Simulation summary

Crystal	Space group	Method	Result
yttrium carbodiimide	C2/m, no. 12	r²SCAN	second-order elastic constant C11 152 GPa; second-order elastic constant C12 60.2 GPa; second-order elastic constant C13 75.3 GPa; second-order elastic constant C22 135 GPa; second-order elastic constant C23 69.6 GPa; second-order elastic constant C33 398 GPa
barium disilicide	P6/mmm, no. 191	r²SCAN	Bader volume averaged over Ba sites 27.6 Å³; Bader volume averaged over Si sites 24.0 Å³